First-principles data

Task: estimate the DFT (LDA) result for the (010) surface of SnGeN2 in Ima2 (7.8 Å film).
Answer: theoretical E_gap 1.25 eV

Q: What does DFT (LDA) give for the (101̄0) surface of wurtzite MgO in P6₃mc (8.6 Å slab)?
A: The ionization energy is 5.77 eV.
As measured, MgO (Fm-3m) has an ionisation energy of 6.7 eV (MIES).

Task: estimate the DFT (LDA) result for a freestanding sheet of WPCl (remark: doubtful).
Answer: electron affinity 5.76 eV

Task: estimate the GW (G0W0 from PBE) result for AlTaO4 in C2/m.
Answer: theoretical E_gap 6.22 eV